Calculated properties

## Pd₆Pt [C2/m, no. 12]
GFN1-xTB (tight binding) results
bulk modulus: 152 GPa

## O₈P₂PbZr [C2/m, no. 12]
SevenNet-0 (machine-learned potential) results
bulk modulus: 58 GPa

## RbPbBi [P63mc]
DFT-PBEsol results
bulk modulus: 19 GPa

## O₅Pb₂Sc₂ [C2/m, no. 12]
MACE-MPA-0 (machine-learned potential) results
bulk modulus: 69 GPa

## Co₅NiPt₄ [Pmmm, no. 47]
MACE-MPA-0 (machine-learned potential) results
bulk modulus: 233 GPa

## Hf₄Ru₅Zn [P4/mmm, no. 123]
DFT-PBEsol results
bulk modulus: 213 GPa

## Al3MoC4 [R-3m]
PET-MAD-S 1.6 (machine-learned potential) results
bulk modulus: 224 GPa

## ordered In₀.₂₅Ga₀.₇₅P₀.₂₅Sb₀.₇₅ [Amm2, no. 38]
PET-MAD-S 1.6 (machine-learned potential) results
bulk modulus: 52 GPa